Calculated properties

According to r2SCAN+rVV10, the etch step (*Ge)2GeF2 + HF(g) + H2O(g) → (*Ge)GeF3 + *GeH + H2O(g) (HF breaking the Ge-Ge back bond, with H2O as the proton's relay; once the site has reacted with 1 HF) on Ge(111):H (1 H per top Ge) (periodic slab with a lateral area of 1.25 nm²) has a Ge-F distance at the transition state (a bond that the reaction forms) of 1.80 Å, a O-H distance at the transition state (a bond that the reaction forms) of 0.97 Å, a Ge-H distance at the transition state (a bond that the reaction forms) of 1.76 Å, a scissile F–H bond length in the transition structure of 1.95 angstrom, a scissile O–H bond length in the transition structure of 1.36 angstrom and a scissile Ge–Ge bond length in the transition-state geometry of 3.18 angstrom.

At the r2SCAN+rVV10 with HSE06 band edges level, Ru at an interstitial site in BiSbTe3 in P2/m (ordered alloy, at the chemical-potential limit that minimizes the defect formation energy, μ_Ru = -0.92 eV referenced to the element) (remark: an unsure finite-size correction; a lower state may be missing; the defect may not keep this charge in a larger cell; not checked against measurements) shows a defect formation energy ΔHD,q (q = +4, EF = EV) of 2.36 eV and a defect formation energy ΔHD,q (q = +3, EF = EV) of 2.20 eV.

At the DFT-r2SCAN level, an O atom (bonded to 3 In; to 4 In without the defect; 2.52 Å from the defect) at an O vacancy (charge 0; the missing O was bonded to 2 In, 1 Ga and 1 Zn; nearest metals Zn at 1.5 Å, Ga at 1.7 Å, In at 2.2 Å, In at 2.7 Å and In at 3.2 Å) in a-InGaZnO (In:Ga:Zn = 3:2:1) (remark: not checked against measurements; a learned potential made the glass; with the core hole its sign may differ) shows an O 1s XPS binding energy shift (initial-state approximation) referenced to the mean of all O sites in the defect-free film of -0.07 eV and an O 1s BE shift (initial state only, same atom, defective minus pristine) of 0.17 eV.

According to DFT-HSE06, a vacancy of C next to a vacancy of C in C in Fd-3m (charge -1, spin 1/2, about Cs symmetry, nucleus: C with 3 C at 1.50 to 1.51 Å, 3.05 Å from the atom with the most spin) (remark: may be spin-contaminated) has an isotropic ¹³C hyperfine coupling constant of 152 MHz, an anisotropic ¹³C HFC A_aniso (A∥ = A_iso + 2A_aniso) of 42.5 MHz, a ∫(ρ↑ − ρ↓) dV over the atom's Voronoi cell of 0.423 electrons, a Ns↑ − Ns↓ in the atom's PAW sphere of 0.029 electrons and a p contribution to the site's PAW-sphere spin magnetisation of 0.241 electrons.

At the DFT-r2SCAN level, a Ga atom (bonded to 4 O; 3.52 Å from the defect) at interstitial H (charge -1; as a hydroxyl; nearest metals Ga at 2.5 Å, In at 2.7 Å, Ga at 3.1 Å, In at 3.2 Å and Ga at 3.2 Å) in amorphous In-Ga oxide (In:Ga = 1:2) (remark: not checked against measurements; a learned potential made the glass; the structure isn't a minimum in HSE06; metals trap two of the electrons, and in HSE06 such forms are almost never as stable as charge +1; includes a lasting rearrangement of the glass; without the cell's charged background, about 0.2 eV higher per unit of positive charge; with the core hole its sign may differ) shows a Ga 1s XPS binding energy shift (initial-state approximation) referenced to the mean of all Ga sites in the defect-free film of -0.04 eV and a Ga 1s BE shift (initial state only, same atom, defective minus pristine) of 0.15 eV.

According to harmonic transition-state theory on rev-vdW-DF2, the reaction Al(N(CH3)2)(CH3)2* → Al(CH3)2* + N(CH3)2* on Al-terminated D023-ZrAl3(110) (remark: this method missed its lab check on barriers) has a log10 k_fwd (s⁻¹) at 200 °C of 3.6, a log10 k_fwd (s⁻¹) at 300 °C of 5.4, a log10 k_fwd (s⁻¹) at 400 °C of 6.6, a log10 of the reverse rate constant in s⁻¹ at 300 °C, per site at unit coverages of 3.5 and a reactive sticking coefficient at 300 °C (log10) of 0.0.

At the ωB97X-D3(BJ) level, W(CH3)5(NH2) + NH3 → W(CH3)4(NH2)2 + CH4 (gas-phase protonolysis) shows a W-N distance (new bond, first product) of 1.97 angstrom, a Mayer bond order of the new W-N bond in the first product of 1.25, a partial atomic charge (Hirshfeld) on W in product 1 of 0.66 e, an interatomic distance R(H-C) of the newly created bond in the second product of 1.10 angstrom and a MBO(H–C) for the new bond in the second product of 1.00.

According to r2SCAN+rVV10//rev-vdW-DF2, the AlH2(acac)* → AlH(acac)* + H* step on the (0001) facet of Co (acac: acetylacetonate) (remark: this method puts whole depositions too far uphill) has a ΔE_rxn (species adsorbed separately) of -1.08 eV.

At the r2SCAN+rVV10 level, the band of the in-plane vibration of H bonded to three Mo (the lower in wavenumber of 2 such; one mode per cell) at the reacting site after the step C5H5* → C5H4* + H* (earlier: Cp is adsorbed alone) on clean Mo(110) (lateral cell size 1.1 nm²) (remark: such values missed their lab check in r2SCAN+rVV10; the product may have lower forms) shows a harmonic frequency of 795 cm-1 and a harmonic frequency with H replaced by D of 562 cm-1.

According to DFT-r2SCAN, a Ga atom (bonded to 5 O; 3.43 Å from the defect) at interstitial H (charge +1; as a hydroxyl; nearest metals Zn at 2.5 Å, Zn at 2.5 Å, Zn at 2.5 Å, Zn at 2.8 Å and Zn at 2.8 Å) in amorphous ternary oxide containing gallium and zinc in a mole ratio of 1 to 2 (remark: such values missed their lab check; a learned potential made the glass) has a ⁷¹Ga C_Q of 16.1 MHz and a quadrupolar asymmetry parameter ηQ of 0.77.

According to DFT-PBEsol, the band of the torsion of OH bonded to Al (one mode per cell) at the reacting site after the step O-H* + SiMe3(NMe2) → O-SiMe3* + HNMe2 on AlN(10-10) passivated with one OH group on every outermost Al and one H atom on every outermost N (lateral cell size 0.9 nm²) (remark: the product may have lower forms; less sure, as it couples to atoms that were held) has a harmonic frequency of 629 cm-1.

According to DFT-r2SCAN, a Sn substitutional on Hf complexed with a Zr substitutional on Hf in m-hafnium oxide (defect charge of 0) has a partial charge q from Bader analysis of one O atom 2.9 Å away from the defect center, the higher in signed value of 2 types there of -1.30 e, a ⟨q_Bader⟩ over 2 O atoms at 3.0 Å from the defect centre of -1.31 e, a net Bader charge of one hafnium atom located 3.1 Å from the centre of the defect of 2.65 e, a net Bader charge of one oxygen atom located 3.2 Å from the centre of the defect of -1.34 e, a net Bader charge of one oxygen atom located 3.6 Å from the centre of the defect of -1.33 e and a net Bader charge of one oxygen atom located 3.8 Å from the centre of the defect of -1.35 e.

At the HISS level, V_S + F near the interface of amorphous HfO2 on single-layer MoS2 (interface 1, 1.5 Å deep in the monolayer MoS2) (remark: one site in one model; one charge is only metastable; the same calculation in HSE06 missed its lab check) shows an Et − EV (-1/-2, ML MoS2) of 2.25 eV.

According to CCSD(T)//ωB97X-D3(BJ), the gas-phase dissociative ionization e⁻ + InBr3(NCMe) → InBr2(NCMe)⁺ + Br + 2 e⁻ (NCMe: acetonitrile) (remark: not checked against measurements) has a thermodynamic threshold (T = 0 K) of 9.96 eV.

According to r2SCAN with half a core hole, an O atom (neighbours In at 2.12 Å (which has 5 O), In at 2.21 Å (5 O), In at 2.21 Å (6 O), In at 2.23 Å (6 O); 2.67 Å from the defect) at an O vacancy (charge 0; the missing O was bonded to 4 In; nearest metals In at 1.8 Å, In at 2.0 Å, In at 2.4 Å, In at 2.6 Å and In at 3.3 Å) in amorphous In-Ga oxide (In:Ga = 3:1) (1 eV broadening, energy scale calibrated to ZnO's measured peak) (remark: such values missed their lab check; a learned potential made the glass; it may ionize in a larger cell) has an E_onset (O K-edge, σ = 0.25 Mb) of 531.22 eV, a normalized first moment of the O K-edge XAS spectrum over 528–548 eV of 538.41 eV, a position of the 1st of 2 absorption peaks at the O K edge of 533.4 eV and an energy of the 2nd of 2 maxima in the oxygen K-edge X-ray absorption spectrum of 538.2 eV.

At the ωB97X-D3(BJ) level, the TaI5···(CH3)3CNH2 reactant complex on the gas-phase protonolysis pathway to Ta((CH3)3CNH)I4 + HI (in the singlet electronic state) shows a scissile Ta–I bond distance of 2.71 angstrom, a MBO of the Ta–I bond that breaks in the reaction of 1.14, a scissile H–N bond distance of 1.02 angstrom, a MBO of the H–N bond that breaks in the reaction of 0.95, a Ta–N separation for the bond created by the reaction of 2.38 angstrom and a Ta-N Mayer bond order (bond formed by the reaction) of 0.39.

At the PBEsol on HSE06 geometries level, a Sn substitutional on Ga complexed with the As vacancy in gallium arsenide (GaAs) (charge +1, spin 1/2, about Cs symmetry, nucleus: As with 4 Ga at 2.44 to 2.50 Å, 2.5 Å from the atom with the most spin) (remark: this charge is never the stable one) shows a ⁷⁵As nuclear quadrupole coupling constant of 21.4 MHz and a ∫(ρ↑ − ρ↓) dV over the atom's Voronoi cell of 0.048 electrons.

At the DFT-r2SCAN level, vanadium (V, which isn't a vacancy) on Ti's site in rutile TiO2 in P42/mnm (net spin 1 μB at charge 0 and 2 μB at charge -1) (remark: depends on the cell's size; the host also self-traps holes; from an extrapolated curve; such barriers missed their lab check, and real ones can be far lower) shows a Marcus barrier for hole capture in charge state -1 of 0.31 eV.

At the DFT-HSE06 level, a P substitutional on Si in zircon (ZrSiO4) (charge -2, spin 1/2, about C1 symmetry, nucleus: O with 1 Si at 1.67 Å and 2 Zr at 2.12 to 2.14 Å, 2.72 Å from the atom with the most spin) (remark: this charge is never the stable one) shows a ¹⁷O HFC principal value Aii (lowest in magnitude) of -15.3 MHz, a principal component of A(¹⁷O) with the second-largest magnitude of -15.5 MHz, a ¹⁷O A-tensor eigenvalue of largest magnitude of -20.6 MHz and an A_iso^core(¹⁷O) of 0.87 MHz.

According to HSE06 on r2SCAN geometries, an O atom (bonded to 2 In and 1 Ga; 3.33 Å from the defect) at an O vacancy holding two H (charge +2; as one H on metal and a hydroxyl; the missing O was bonded to 3 In and 1 Ga; nearest metals In at 2.0 Å, In at 2.2 Å, Ga at 2.4 Å, In at 2.8 Å and In at 3.8 Å) in amorphous ternary oxide containing indium and gallium in a mole ratio of 1 to 1 (remark: such values missed their lab check; a learned potential made the glass) has a ¹⁷O NMR quadrupolar coupling parameter C_Q of 5.05 MHz.

According to HSE06 ΔSCF on r2SCAN+rVV10 geometries, an N atom (in C4H12NSi; bonded to 2 C and Si, and to Si of the surface) of reacted SiMe3(NMe2) (split into C4H12NSi (on C and Si) and CH3 (on Si)) on clean (11-20) surface of the 4H polytype of SiC (areal coverage of 0.93 per square nanometer) (remark: its lab check passed, but had no case like this; other products may be lower) has a N 1s core ionization energy (relative to the vacuum level of the surface with no adsorbate, calibrated using one experimental peak) of 405.65 eV.

At the harmonic transition-state theory on r2SCAN+rVV10//rev-vdW-DF2 level, the reaction TaI5* → TaI4* + I* on Al-terminated Al3Ta(110) precovered with 5.0 C2H5 per nm² (1.4 nm² cell) (remark: the same calculation in rev-vdW-DF2 missed its lab check on clean surfaces' barriers; the layer rearranges into a higher form than its reference, and a lower one may exist; any barrier to entering the layer is left out; may be too fast, as any rise to the separated fragments isn't counted) shows a log10 of the reactive sticking probability at 300 °C, assuming no blocking by the layer of -1.8.

At the DFT-r2SCAN level, O at an interstitial site in nickel monosilicide (NiSi) in Pnma (non-ground-state low-energy site, O with CN 3 (Si), host Ni off-site, d = 1.17 Å from nearest ideal Ni site) shows a ħω_min of the three O normal modes (frozen host) of 46 meV, an intermediate ħω of the three localized O modes in a rigid host lattice of 57 meV and an energy of the highest of the three local vibrational modes of O in a frozen host lattice of 71 meV.

At the DFT-r2SCAN level, an In atom (neighbours O at 2.09, 2.10, 2.12, 2.20 and 2.25 Å; nearest metal Zn at 3.11 Å) in a-InGaZnO (In:Ga:Zn = 2:1:3) (defect-free quenched configuration #6) (remark: not checked against measurements; a learned potential made the glass) shows an In 1s XPS binding energy shift (initial-state approximation) referenced to the mean of all In sites in the defect-free film of 0.22 eV.